DFT results

| Compound | Symmetry | Method | Shear modulus (Hill average) [GPa] | Young's modulus (Hill average) [GPa] | Elastic constant C11 [GPa] | Elastic constant C12 [GPa] | Elastic constant C13 [GPa] | Elastic constant C33 [GPa] |
|---|---|---|---|---|---|---|---|---|
| HfSmSi | I4/mmm | MACE-MPA-0 (machine-learned potential) | 39.55 | 101.0 | 110.6 | 68.81 | 46.96 | 132.7 |